| formula | space group | case | theory | remark | result |
|---|---|---|---|---|---|
| SrPt3 | #166 | - | r²SCAN-L | - | DOS near E_F (about ±0.4 eV) 0.578 states/eV per atom |
| VCo3 (311) | #221 | 6.3 Å film | r2SCAN | doubtful | net spin moment 0.65 Bohr magnetons per atom |